Simulation summary

formula	space group	functional	result
Cs4BiCu6SbF22	Pm	r2SCAN+U	ρ_calc 4.86 g/cm^3; decomposition energy (negative if stable) 25 meV/atom
TaMnAl	Cmcm	r²SCAN	ρ_calc 9.76 g/cm^3; decomposition energy (negative if stable) -26 meV/atom; cohesive energy 5.22 eV per atom; electronic density of states at the Fermi level N(EF) 0.59 per eV per atom